First-principles data

4H-silicon carbide, complex formed by a Mg atom occupying a Si lattice site and a Ge atom occupying a Si lattice site, on the hexagonal site of Si and the quasi-cubic site of Si, net spin 3 μB at charge +1 and 2 μB at charge 0 / DD-r2SCAN (remark: the pair isn't bound at some charges; such values missed their lab check) / relaxation energy (charge +1, from the geometry of charge 0) 0.31 eV / Huang Rhys factor (charge +1, from the geometry of charge 0) 4.8 / effective phonon energy (charge +1, along the +1/0 configuration coordinate) 53 meV / relaxation energy (charge 0, from the geometry of charge +1) 0.34 eV / Huang Rhys factor (charge 0, from the geometry of charge +1) 5.0 / effective phonon energy (charge 0, along the +1/0 configuration coordinate) 59 meV